Formula; Space group; System; Method; Result
NaTbTl4Pb2; I4/mmm; -; PBEsol, quasi-harmonic to first order; "orientationally averaged linear TEC α at T = 300 K (GGA-PBEsol) 24.6 ppm/°C; thermodynamic Gruneisen parameter γ_th from PBEsol at T = 300 K 2.09; isochoric thermal pressure coefficient at 300 K calculated with the PBEsol functional 3.22 MPa/K"
Ca2 N1 Tl2; P-3m1, trigonal; wavelength: 633, thickness: 10; r2SCAN+rVV10, for the best-conducting or the mean polarisation; lowest plasmon resonance energy (max-conductivity or avg. polarization) 10.93 eV
Li1 Mo1 O6 Sb1; Pbcn, orthorhombic; -; r2SCAN with independent particles and HSE06's gap, at long wavelengths; "zero-frequency birefringence at the independent-particle level 0.176; zero-frequency IPA refractive index n(0) 2.28"
Bi1 Ca1 Pd1; F-43m, cubic; -; DFT (PBEsol); electron-phonon resistivity at 300 K 28.6 μΩ cm
Y2HgO2; I4/mmm; -; r2SCAN, from the optical spectrum; ħω_p (Drude) 4.55 eV
Ag1 P1 S3; C2/m, monoclinic; -; HSE06+D3; ΔE_f -0.23 eV atom⁻¹
Cu2 Sr1; Imma, orthorhombic; -; DFT (r2SCAN); "calculated density 5.75 g cm⁻³; energy relative to competing phases 72 meV per atom; cohesive energy of the solid 3.19 eV atom⁻¹; DOS(E_F) 0.35 per eV per atom"
Li2WO4-I; -; -; DFT (r2SCAN); magnetization M 0.00 μB/atom